{"compound": "HgTeCl", "space_group": "P-1", "system": "ultrathin sheet, thickness of 2 layers", "method": "r2SCAN+D3(BJ)+SOC", "effective mass of electrons [m_e]": 0.28}
{"compound": "SrPtTeO6", "space_group": "P312", "method": "PBEsol", "ΘD (elastic) [K]": 363.0}
{"compound": "YSc4 (110)", "space_group": "I4/m", "system": "thickness t = 20.7 Å", "method": "PBEsol", "E_surf [J/m2]": 1.36}
{"compound": "PtCu6", "space_group": "R-3m", "system": "Au substituting for Pt, 1 in 4", "method": "r2SCAN+SOC", "remark": "doubtful: it includes the strain energy of another functional's geometry", "substitution energy [eV]": 0.44}
{"compound": "Ru3PtGeSi3 (110)", "space_group": "P4mm", "system": "thickness t = 10.6 Å", "method": "r2SCAN+SOC", "vacuum work function [eV]": 4.85}
{"compound": "Ag2MnCr2S6", "space_group": "C2/m", "method": "WC", "largest atomic spin magnetic moment [Bohr magnetons]": 3.178}
{"compound": "BaMnRhP2", "space_group": "I-4m2", "system": "substitutional cobalt impurity at the manganese site (Co_Mn), 1 out of 5", "method": "HSE06", "substitution energy [eV]": -1.69}
{"compound": "Ta6Nb", "system": "(100) slab, thickness ≈ 10 Å, indexed as {210} in the underlying cubic cell, Zr substituted for the outermost Ta", "method": "HSE06", "electronic DOS in a window of about ±0.2 eV centered on the Fermi energy [states/eV per atom]": 1.047}
{"compound": "Ti2ZnGa", "space_group": "P4/mmm", "system": "neutral gallium antisite on the titanium site (Ga_Ti), pure-element reservoirs, 32-atom supercell", "method": "PET-MAD-S 1.6 (machine-learned potential)", "formation energy [eV]": 0.49}
{"compound": "FeCo3Al2", "space_group": "P4/mmm", "method": "PBEsol", "remark": "doubtful: the average over energy may be far from the value at the Fermi level itself, and can even change the other way", "electronic DOS in a window of about ±0.4 eV centered on the Fermi energy [states/eV per atom]": 0.490, "electron spin polarization in an energy window around EF [%]": -7.91}
{"compound": "Ta5W2", "space_group": "R-3m", "method": "BEEF-vdW", "calculated VBM–CBM gap [eV]": 0.00}
{"compound": "Cd2HgZn2Se5", "space_group": "R3m", "method": "LDA", "remark": "doubtful: it includes the strain energy of another functional's geometry", "enthalpy of formation [eV/atom]": -0.49}
{"compound": "SrCu2Al3", "space_group": "P6/mmm", "method": "PBEsol", "cell volume per atom [Å³ per atom]": 17.7}
{"compound": "ordered Ga0.8Al0.2P0.2Sb0.8", "space_group": "R3m", "method": "r²SCAN", "cell volume per atom [Å³ per atom]": 27.2}
{"compound": "Th2NBiO", "space_group": "I-4m2", "method": "PBEsol", "cell volume per atom [Å³ per atom]": 21.1}
{"compound": "Sr2NF", "system": "(001) slab, ≈13 Å thick, F → Cl substitution at the outermost F sites", "method": "PBEsol", "mean nearest-neighbour distance [Å]": 2.555, "geometric thickness (center to center of the outermost atoms) [Å]": 12.07, "nearest-neighbour separation between a substitutional atom and the host film [Å]": 2.919}
{"compound": "Sr2TiTaO6", "space_group": "Fm-3m", "system": "neutral strontium antisite on the titanium site (Sr_Ti), 40 atoms per supercell", "method": "PBEsol+DMFT", "largest lasting magnetic moment of any d shell in the paramagnetic regime [Bohr magnetons]": 0.202, "largest instantaneous d-shell moment m_inst [Bohr magnetons]": 1.260}
{"compound": "Ca2AgIn", "space_group": "Fm-3m", "system": "substitutional gold impurity at the silver site (Au_Ag), 1 out of 8", "method": "PBEsol", "substitution energy [eV]": -0.81}
{"compound": "SrGe", "system": "(001) slab, ≈10 Å thick, Sr → Ca substitution at the outermost Sr sites", "method": "SCAN+rVV10", "calculated VBM–CBM gap [eV]": 0.00}
{"compound": "Sc5Pd2As", "space_group": "Fmmm", "method": "HSE12s", "electronic DOS in a window of about ±0.4 eV centered on the Fermi energy [states/eV per atom]": 0.576}
{"compound": "Ga6PAs5 (010)", "space_group": "Cm", "system": "thickness t = 11.9 Å", "method": "PBEsol+D3(BJ)", "conduction band minimum below the vacuum level [eV]": 4.08}
{"compound": "SrSnF6", "space_group": "P312", "method": "HSE06", "calculated largest gap near EF [eV]": 8.048, "calculated occupied-unoccupied gap [eV]": 8.048}
{"compound": "ordered W0.2Mo0.8S0.8Se1.2", "system": "substitutional bromine impurity at the selenium site (Br_Se) (site 1 of 6) in a sheet, 1 out of 12", "method": "MACE-MPA-0 (machine-learned potential)", "substitution energy [eV]": 0.57}
{"compound": "MnSn2SbO8", "space_group": "Cmmm", "system": "neutral Sn vacancy, 24-atom cell, from the pure elements", "method": "HSE06", "remark": "doubtful: it includes the strain energy of another functional's geometry", "formation energy [eV]": 11.23}
{"compound": "Ge2Te2S (100)", "space_group": "Cmc2_1", "system": "thickness t = 5.8 Å", "method": "r²SCAN", "electronic DOS in a window of about ±0.2 eV centered on the Fermi energy [states/eV per atom]": 0.393}
{"compound": "InGa3Se4", "space_group": "Pm-3m", "method": "HISS", "calculated VBM–CBM gap [eV]": 0.00}
{"compound": "FeSeO3F", "space_group": "P2_1/c", "system": "neutral selenium antisite on the iron site (Se_Fe), 48 atoms per supercell", "method": "r2SCAN+rVV10", "remark": "not the ground state", "net spin magnetic moment per cell [Bohr magnetons]": 34, "largest atomic spin magnetic moment [Bohr magnetons]": 4.041}
{"compound": "Cu3Al", "space_group": "P6_3/mmc", "system": "neutral aluminum antisite on the copper site (Al_Cu), 24 atoms per supercell", "method": "r²SCAN", "electronic DOS in a window of about ±0.4 eV centered on the Fermi energy [states/eV per atom]": 0.284}
{"compound": "Zn3SnSe4", "space_group": "I-42m", "method": "HSE06", "enthalpy of formation [eV/atom]": -0.61}
{"compound": "GaBAs2", "space_group": "P3m1", "system": "neutral arsenic vacancy defect (Vac_As) (next to 1 B and 3 Ga), pure-element reservoirs, 36-atom supercell", "method": "SevenNet-l3i5 (machine-learned potential)", "formation energy [eV]": 0.54}
{"compound": "Hf2Mn3Fe", "system": "(10-10) slab, thickness t ≈ 12 Å (ordered-cell indices)", "method": "BLYP", "vacuum work function [eV]": 2.99}
{"compound": "YGeBi (001)", "space_group": "Cmcm", "system": "thickness t = 10.4 Å", "method": "HISS", "remark": "doubtful: it includes the strain energy of another functional's geometry", "E_surf [J/m2]": 0.74}